Calculated properties

clean GaN(10-10) surface, ordered monolayer of the sulfonic acid C10H5F17O3S (R-SO3H → RSO3* + H*, R = 1H,1H,2H,2H-perfluorodecyl, H* on a surface anion), grafting density 2.43 molecules/nm², 2 per simulation cell by rev-vdW-DF2 (remark: this kind of calculation missed its lab check) → monolayer thickness (from the uncoated surface's top atom to the molecules', not counting H) 11.3 Å